DFT results

| Formula | Space group | measured | Functional | Formation energy per atom [eV per atom] |
|---|---|---|---|---|
| PTeI | #160 | - | HSE06+D3 | 0.08 |
| PdPtHg2 | #139 | - | r2SCAN | -0.13 |
| AgAl5 | P63/mmc | - | r2SCAN | 0.00 |
| Be2SiO4 | P-42m | Be2SiO4 (R-3): formation enthalpy = -3.1768 eV/atom (298 K) | r2SCAN | -2.86 |